formula  symmetry  system  method  result
Pb₂CdSe₂Te  P3̄m1  -  PET-MAD-S 1.6 (machine-learned potential)  softest optical mode frequency at q = 0 (negative if unstable) 37.61 cm-1
Cd₂SnGeP₄  I4̄  +3.6% (100) biaxial strain  MACE-MPA-0+D3(BJ) (machine-learned potential)  softest optical mode frequency at q = 0 (negative if unstable) 51.16 cm-1
ordered Mg₀.₆Zn₀.₂Cd₀.₂  Imm2  P = 1.5 GPa  PBEsol  softest optical mode frequency at q = 0 (negative if unstable) 50.84 cm-1
ZrAuCu₄  F4̄3m  -1.6% (111) biaxial strain  PBEsol  softest optical mode frequency at q = 0 (negative if unstable) 108.1 cm-1
CuAuSn  I4mm  -  HSE06  softest optical mode frequency at q = 0 (negative if unstable) 75.29 cm-1
ZnSiO3  P-1  -  BEEF-vdW  softest optical mode frequency at q = 0 (negative if unstable) 81.86 cm-1
ReNiPdSe₆  P312  -  r2SCAN+rVV10  softest optical mode frequency at q = 0 (negative if unstable) -70.88 cm-1
SeOF₂  P1  P = 1 GPa  r2SCAN+D3(BJ)  softest optical mode frequency at q = 0 (negative if unstable) 111.4 cm-1
PtPbSe  Pca21  -  PET-MAD-S 1.6 (machine-learned potential)  softest optical mode frequency at q = 0 (negative if unstable) 59.21 cm-1
Cd₅ZnTe₆  P3m1  -  PBEsol  softest optical mode frequency at q = 0 (negative if unstable) 18.94 cm-1; average lattice thermal conductivity at 300 K 4.082 W m-1 K-1; lattice thermal conductivity perpendicular to the c axis at 300 K 4.179 W m-1 K-1; Tr(κ_L)/3 at 300 K with zero isotopic mass variance 4.139 W m-1 K-1
TaCu₂In  Fm3̄m  -  MACE-MPA-0 (machine-learned potential)  softest optical mode frequency at q = 0 (negative if unstable) 117.2 cm-1
TiLi  P4/nmm  -  HSE06  softest optical mode frequency at q = 0 (negative if unstable) 121.4 cm-1